First-principles data

An O atom (bonded to 2 Ga and 1 Zn; 2.96 Å from the defect) at an O vacancy holding one H (charge +1; as H on metal; the missing O was bonded to 3 Ga; nearest metals Ga at 1.8 Å, Ga at 1.9 Å, Ga at 2.9 Å, Ga at 3.5 Å and Zn at 3.5 Å) in amorphous Ga-Zn oxide (Ga:Zn = 2:1) was studied in r²SCAN (remark: not checked against measurements; a learned potential made the glass; without the cell's charged background, about 0.2 eV higher per unit of positive charge; with the core hole its sign may differ), where its O 1s binding energy shift in the initial-state approximation, relative to the O mean in the pristine film equals -0.41 eV and its initial-state chemical shift of the O 1s XPS binding energy from the same atom's defect-free value equals 0.16 eV.
The O atom (of those within 4 Å) whose 1s level changes most at an O vacancy (charge +2) in amorphous gallium zinc oxide with an atomic Ga:Zn ratio of 5:1 was studied in r²SCAN (remark: such values missed their lab check; a learned potential made the glass; some sites include a lasting rearrangement of the glass), where its mean absolute ¹⁷O NQCC (C_Q) for the 5 sites with a first coordination shell of 3 Ga and 1 Zn equals 3.08 MHz.
Within PBEsol (partly with r2SCAN force constants) + T-matrix and Boltzmann transport, Ni<sub>i</sub> in α-Al<sub>2</sub>O<sub>3</sub> (BTE-RTA at 300 K, neutral defect density of 1e20 cm^-3) (remark: the same calculation in r2SCAN missed its lab check) is found to have a phonon frequency at 50% cumulative lattice thermal conductivity of 5.0 THz and a phonon MFP at 50% thermal conductivity accumulation of 30 nm.
A Cl atom (bonded to 3 Cu of the surface) of reacted WO2Cl2 (split into ClO2W (on Cu) and Cl (on Cu)) on Cu(111) (clean surface) (adsorption density 1.14 nm⁻²) was studied in r2SCAN ΔSCF on r2SCAN+rVV10 geometries (remark: its lab check passed, but had no case like this; other products may be lower), where its E<sub>B</sub>(Cl 2p3/2) (E<sub>F</sub> = 0, calibrated to one experimental line) equals 198.29 eV.
Within rev-vdW-DF2, the bond scission step CoCl<sub>2</sub>* → CoCl* + Cl* on the Al/Co-terminated (110) facet of CoAl at an initial coverage of 6.6 H* per nm² (slab area 0.91 × 10⁻¹⁴ cm² per cell) (remark: this method missed its lab check on clean surfaces' barriers; the saddle is mainly another motion than the bond's breaking; the top lies below the separated reactants or products) is found to have an E<sub>TS</sub> − E<sub>IS</sub>, with the adsorbed reactant as initial state of -0.03 eV, a transition-state energy relative to the separately adsorbed products of 0.51 eV and a TS energy vs. gas-phase reactant of -2.77 eV.
Within r2SCAN ΔSCF on HSE06 geometries, an O atom (bonded to 2 Si at 1.65 to 1.86 Å, 1 La at 2.46 Å and 1 Hf at 2.58 Å; bonded to the added La; 0.5 Å into the amorphous SiO2 from the interface) at an O vacancy with 2 La in place of Hf and Zr beside it (charge -2; 0.8 Å into the orthorhombic Hf0.5Zr0.5O2 from the interface) in a stack of orthorhombic Hf<sub>0.5</sub>Zr<sub>0.5</sub>O<sub>2</sub>(100)/amorphous SiO<sub>2</sub> stack (remark: atoms' shifts narrowly missed their lab check; one small model of the interface; the alloy is an ordered stand-in) is found to have an O 1s core-level shift relative to the same atom in the defect-free structure of -1.69 eV.
Within harmonic transition-state theory on optB88-vdW//rev-vdW-DF2, the reaction N2H4* → 2 NH2* on Ru(0001) precovered with 3.1 Me-amd per nm² (1.59 nm² cell, Me-amd: N,N'-dimethylacetamidinate) (remark: the same calculation in rev-vdW-DF2 missed its lab check on clean surfaces' barriers; any barrier to entering the layer is left out) is found to have a log10 γ (reaction probability per gas-phase collision with the surface, no blocking by the layer, 300 °C) of -2.6.
Within HSE06, an O atom (bonded to 2 Si at 1.61 to 1.65 Å with an angle of 153°; 2.4 Å from the defect's centre; 0.3 Å into the amorphous Si4O5N2 from the interface) at interstitial H (charge -1; 1.0 Å into the Si from the interface) in a stack of Si<sub>4</sub>O<sub>5</sub>N<sub>2</sub> film on the Si(001) substrate (remark: one small model of the interface; a bond of the stack has broken) is found to have an oxygen partial atomic charge (IAO scheme, ground state) of -0.91 e.
Ni-for-Si substitutional defect at the coincidence heterointerface between C54 TiSi<sub>2</sub>(001) and Si-terminated 3C-SiC(111) (one solute atom per 0.59 nm², matched at 3:7 surface cells, rotated by 10.7°, SiC strained by 1.6% and 1%, with a the shortest axis and c the longest) was studied in PBEsol (remark: not checked against measurements; an idealized interface, with no sites tried inside the SiC), where its energy change on moving the solute from a substitutional site in bulk TiSi<sub>2</sub> to the most stable segregation site equals -2.34 eV.
Mo(N(CH<sub>3</sub>)<sub>2</sub>)4(NH<sub>3</sub>)(ads) → Mo(N(CH<sub>3</sub>)<sub>2</sub>)4(ads) + NH<sub>3</sub>(ads) on the Mo/N-terminated β-Mo<sub>2</sub>N(001) surface was studied in r2SCAN+rVV10//rev-vdW-DF2 (remark: this method puts whole depositions too far uphill; may include the slab's own magnetism; the program warned about an electronic state), where its ΔE of reaction with adsorbates at infinite separation equals -0.92 eV.
The Y<sub>Ti</sub>–N<sub>O</sub> complex in anatase (O<sub>2</sub>Ti) (charge -1, spin 1/2, about C2v symmetry, nucleus: Ti with 5 O at 1.92 to 1.99 Å and 1 N at 1.97 Å, 1.97 Å from the atom with the most spin, mean of 2 alike) was studied in r2SCAN on HSE06 geometries (remark: this charge is never the stable one; in a test radical the isotropic part was over 25% off the all-electron value), where its A<sub>iso</sub>(⁴⁷Ti) equals 7.52 MHz and its A<sub>dip</sub>(⁴⁷Ti) (A∥ = A<sub>iso</sub> + 2A_dip) equals -0.30 MHz.
Within DD-r2SCAN, the Vac<sub>Ga</sub>–S<sub>P</sub> complex in GaP (most stable configuration of each charge state) (remark: the spin is unsure; not checked against measurements) is found to have an algebraically smallest eigenvalue of P<sub>ij</sub>, the elastic dipole tensor, in the 0 charge state (positive if the crystal expands) of -7.0 eV, an intermediate eigenvalue of the elastic dipole tensor in charge state 0 (positive for lattice expansion) of -7.0 eV and a P<sub>1</sub> in the 0 charge state (elastic dipole principal values ordered P<sub>1</sub> ≥ P<sub>2</sub> ≥ P<sub>3</sub>, positive for dilatation of the crystal) of 1.1 eV.
Within PBEsol on HSE06 geometries, the Li<sub>Ga</sub>–In<sub>Ga</sub> complex in GaN (charge -1, spin 1/2, about Cs symmetry, nucleus: Ga with 4 N at 1.93 to 1.97 Å, 1.94 Å from the atom with the most spin) (remark: the isotropic part lacks core polarization) is found to have an isotropic hyperfine parameter a(⁶⁹Ga) of -66.1 MHz and an anisotropic part (A∥ − a<sub>iso</sub>)/2 of the ⁶⁹Ga hyperfine interaction of -0.71 MHz.
Within r2SCAN molecular dynamics, the recoil ejection of HfBr2 from the surface of monoclinic HfO<sub>2</sub>(-111), initially bare, with O replaced by 2 Br at 5.3 per nm² (outward normal recoil of the whole HfBr<sub>2</sub> group, 3 Hf-Br and 1 Hf-O bonds to the surface, Hf 2.07 Å below the highest atom, 1.31 nm² cell at 0 K) (remark: not checked against measurements) is found to have an estimated outward kinetic energy E<sub>k</sub> retained by HfBr<sub>3</sub>O after ejection by a recoil of 12.87 eV of 0.92 eV, an estimated outward kinetic energy E<sub>k</sub> retained by HfBr<sub>3</sub>O after ejection by a recoil of 14.33 eV of 1.66 eV, an estimated outward kinetic energy E<sub>k</sub> retained by HfBr<sub>3</sub>O after ejection by a recoil of 15.12 eV of 0.95 eV and an estimated outward kinetic energy E<sub>k</sub> retained by HfBr<sub>3</sub>O after ejection by a recoil of 15.95 eV of 1.61 eV.
Within ωB97X-D3(BJ), an intermediate of the gas-phase ligand exchange Ir(Me-amd)(CO)2 + Si2H6 → IrH(CO)2 + CH3NC(CH3)N(CH3)SiH2SiH3 (singlet, whose only reacting bonds are the old Ir-N and the new Ir-H; Me-amd: N,N'-dimethylacetamidinate) is found to have an iridium–nitrogen distance for the bond that the reaction cleaves of 2.10 angstrom, an Ir-N Mayer bond order (bond broken by the reaction) of 0.84, a silicon–hydrogen distance for the bond that the reaction cleaves of 2.78 angstrom, a Si-H Mayer bond order (bond broken by the reaction) of 0.06, an iridium–hydrogen distance for the bond that the reaction forms of 1.60 angstrom and a Mayer bond order of the Ir–H bond formed in the reaction of 0.85.
The recoil ejection of F from the surface of monoclinic ZrO<sub>2</sub>(-111) after fluorination to a coverage of 18.0 F/nm² (outward normal impulse on an outermost fluorine atom bound to 1 surface zirconium atom, 1.33 nm² simulation cell at 0 K) was studied in r²SCAN, where its initial length of the F–Zr bond to the surface equals 1.90 angstrom, its Bader charge on the kicked F atom before the kick equals -0.64 e and its mean Bader charge ⟨q_Zr⟩ of its bonding partners before the recoil equals 2.77 e.